Calculated properties

Within r2SCAN-D4//ωB97X-D3(BJ), gaseous Ni(OAc)2 (name: bis(acetato)nickel) (remark: the singlet is spin-contaminated, so the true gap may differ much; a ground state's spin is unsure) is found to have an electronic energy of the singlet relative to the triplet of -0.06 eV.